Simulation summary

According to r2SCAN meta-GGA, CoPt6Cu (No. 123) has a Co 3d electron count per atom (filled states) of 7.5, a DOS-weighted average of E − E_F over occupied Co 3d states of -2.93 eV, a Pt 5d electron count per atom (filled states) of 9.0, a DOS-weighted average of E − E_F over occupied Pt 5d states of -3.56 eV, a Cu 3d electron count per atom (filled states) of 9.7 and a DOS-weighted average of E − E_F over occupied Cu 3d states of -2.33 eV.

According to r²SCAN+U, ZnMnSnO4 (No. 91) has a Sn 5p electron count per atom (filled states) of 0.9, an occupied Sn 5p band center relative to the valence band maximum of -5.33 eV, an O 2p electron count per atom (filled states) of 5.2 and an occupied O 2p band center relative to the valence band maximum of -3.89 eV.